Calculated properties

r²SCAN ΔSCF on HSE06 geometries predicts that a Si atom (bonded to 1 H at 1.70 Å and 4 Si at 2.34 to 2.52 Å; bonded to the added H; 7.0 Å into the Si from the interface) at interstitial H (charge -1; 8.4 Å into the Si from the interface) in a stack of SiO₂/Si(110) stack (remark: atoms' shifts narrowly missed their lab check; one small model of the interface; the frozen core made Si's shifts 12% too large in test molecules) has a Si 2p chemical shift relative to the same atom in the absence of the defect of -0.48 eV.
r²SCAN ΔSCF on HSE06 geometries gives a Si atom (bonded to 1 O at 1.76 Å and 3 C at 1.81 Å; 0.0 Å from the defect's centre; 0.6 Å into the 4H-SiC from the interface) at a Si dangling bond (backed by three C) (charge +1; 0.6 Å into the 4H-SiC from the interface) in a stack of SiO₂/4H-SiC(11̄00) (remark: atoms' shifts narrowly missed their lab check; one small model of the interface; the frozen core made Si's shifts 12% too large in test molecules) a Si 2p chemical shift relative to the same atom in the absence of the defect of 1.93 eV.